- tetragonal Pt₅ScP [P4/mmm], neutral vacant scandium site, 28-atom simulation cell: optB88-vdW electronic DOS in a window of about ±0.4 eV centered on the Fermi energy 0.385 states/eV per atom
- cubic Al₂Pd [Fm3̄m], silver replacing palladium, substitution level 1/8: HSE06 hybrid DFT electronic DOS in a window of about ±0.4 eV centered on the Fermi energy 0.334 states/eV per atom
- orthorhombic SnPt₅ [Cmmm], neutral vacant platinum site (site 2 of 3), 36-atom simulation cell: DFT (PBEsol) electronic DOS in a window of about ±0.4 eV centered on the Fermi energy 0.775 states/eV per atom
- cubic Cu₃SrO₄ [Pm3̄n], antimony replacing copper, substitution level 1/12: HISS electronic DOS in a window of about ±0.4 eV centered on the Fermi energy 0.237 states/eV per atom
- ErNi4Cd [F-43m], Pd substituting for Ni, 1 in 16: r2SCAN meta-GGA electronic DOS in a window of about ±0.4 eV centered on the Fermi energy 0.909 states/eV per atom, spin polarization ratio near the Fermi energy -35.72 %, total magnetization of the cell 14.33 μ_B, largest on-site spin moment 2.852 μ_B
- orthorhombic Al₈Pt₂Rh₃Ir₃ [Fmm2]: DFT-LDA electronic DOS in a window of about ±0.4 eV centered on the Fermi energy 0.277 states/eV per atom
- tetragonal Sc₂Y₂Ge₂N [I4/mmm], neutral yttrium-on-scandium antisite defect, 35-atom simulation cell: vdW-DF-cx electronic DOS in a window of about ±0.4 eV centered on the Fermi energy 0.622 states/eV per atom
- rhombohedral Ga₃B₅N₇As [R3m]: HSE06+D3(BJ) electronic DOS in a window of about ±0.4 eV centered on the Fermi energy 0.046 states/eV per atom